Q: What does DFT (r2SCAN) give for Ca/Hf co-substituted wurtzite AlN with cation-site fractions of 16.7% Ca and 16.7% Hf ((0001) film at -2% biaxial strain, one quasi-random Al32Ca8Hf8N48 cell) (remark: not checked against measurements)?
A: The static dielectric constant perpendicular to c at fixed strain is 9.53 and the ε33^S (static) is 11.79.

Task: estimate the DFT (PBEsol) result for La-substituted wurtzite AlN (33.3% cation-site substitution) ((0001) film at -3% biaxial strain, one quasi-random Al32La16N48 cell) (remark: not checked against measurements).
Answer: static dielectric constant perpendicular to c at fixed strain 16.56 and ε33^S (static) 18.83

Task: estimate the DFT (r2SCAN) result for wurtzite AlN with Mg on 8.33% of the cation sites and Si on 8.33% of the cation sites ((0001) film at -2% biaxial strain, one quasi-random Al40Mg4Si4N48 cell) (remark: not checked against measurements).
Answer: static dielectric constant perpendicular to c at fixed strain 7.64 and ε33^S (static) 9.02

Q: What does r2SCAN+rVV10 give for Ga-substituted wurtzite Al0.75Sc0.25N (8.33% cation-site substitution) ((0001) film at +2% biaxial strain, one quasi-random Al32Sc12Ga4N48 cell) (remark: not checked against measurements)?
A: The static dielectric constant perpendicular to c at fixed strain is 9.53 and the ε33^S (static) is 13.32.

Q: What does DFT (PBEsol) give for La-substituted wurtzite AlN (8.33% cation-site substitution) ((0001) film at -2% biaxial strain, one quasi-random Al44La4N48 cell) (remark: not checked against measurements)?
A: The static dielectric constant perpendicular to c at fixed strain is 9.81 and the ε33^S (static) is 11.78.

Q: What does DFT (PBEsol) give for B-substituted wurtzite Al0.67Sc0.33N (16.7% cation-site substitution) ((0001) film at +1% biaxial strain, one quasi-random Al24Sc16B8N48 cell) (remark: not checked against measurements)?
A: The static dielectric constant perpendicular to c at fixed strain is 11.86 and the ε33^S (static) is 19.28.

Q: What does DFT-LDA give for wurtzite AlN with C on 2.08% of the anion sites and O on 2.08% of the anion sites (stress-free, Al48CN46O cell)?
A: The static dielectric constant perpendicular to c at fixed strain is 8.06 and the ε33^S (static) is 10.16.

Task: estimate the DFT-LDA result for wurtzite GaN with Dy on 4.17% of the cation sites (stress-free, one quasi-random Ga46Dy2N48 cell) (remark: not checked against measurements).
Answer: static dielectric constant perpendicular to c at fixed strain 10.00 and ε33^S (static) 11.09

Task: estimate the DFT-LDA result for Gd-substituted wurtzite Al0.83Sc0.17N (16.7% cation-site substitution) (stress-free, one quasi-random Al32Sc8Gd8N48 cell).
Answer: static dielectric constant perpendicular to c at fixed strain 10.64 and ε33^S (static) 13.60

Task: estimate the hybrid DFT (HSE06) result for wurtzite Al0.67Sc0.33N with Gd on 8.33% of the cation sites (stress-free, one quasi-random Al28Sc16Gd4N48 cell).
Answer: static dielectric constant perpendicular to c at fixed strain 9.98 and ε33^S (static) 13.73

Q: What does r2SCAN+rVV10 give for Mg/Hf co-substituted wurtzite AlN with cation-site fractions of 16.7% Mg and 16.7% Hf ((0001) film at -2% biaxial strain, one quasi-random Al32Mg8Hf8N48 cell) (remark: not checked against measurements)?
A: The static dielectric constant perpendicular to c at fixed strain is 8.74 and the ε33^S (static) is 10.98.

Task: estimate the hybrid DFT (HSE06) result for La-substituted wurtzite GaN (41.7% cation-site substitution) (stress-free, one quasi-random Ga28La20N48 cell) (remark: not checked against measurements).
Answer: static dielectric constant perpendicular to c at fixed strain 19.77 and ε33^S (static) 20.74

Q: What does r2SCAN+rVV10 give for B-substituted wurtzite AlN (4.17% cation-site substitution) ((0001) film at +3% biaxial strain, one quasi-random Al46B2N48 cell) (remark: not checked against measurements)?
A: The static dielectric constant perpendicular to c at fixed strain is 8.77 and the ε33^S (static) is 9.90.

Task: estimate the DFT (PBEsol) result for Ca/Hf co-substituted wurtzite AlN with cation-site fractions of 16.7% Ca and 16.7% Hf (stress-free, one quasi-random Al32Ca8Hf8N48 cell).
Answer: static dielectric constant perpendicular to c at fixed strain 10.27 and ε33^S (static) 13.26

Task: estimate the hybrid DFT (HSE06) result for Zn/Nb co-substituted wurtzite GaN with cation-site fractions of 25% Zn and 12.5% Nb (stress-free, one quasi-random Ga30Zn12Nb6N48 cell) (remark: not checked against measurements).
Answer: static dielectric constant perpendicular to c at fixed strain 11.24 and ε33^S (static) 13.56

Q: What does r2SCAN+rVV10 give for wurtzite Al0.67Sc0.33N with Zn on 6.25% of the cation sites and compensating vacancies on 2.08% of the N sites (stress-free, one quasi-random Al29Sc16Zn3N47 cell)?
A: The static dielectric constant perpendicular to c at fixed strain is 9.67 and the ε33^S (static) is 13.31.